CdZn4S5 in R3m
functional: DFT-PBEsol
remark: doubtful: it includes the strain energy of another functional's geometry
formation energy per atom: -0.76 eV/atom

CaMnPt6Al3 in P63/mmc
functional: DFT-PBE
formation energy per atom: -0.75 eV/atom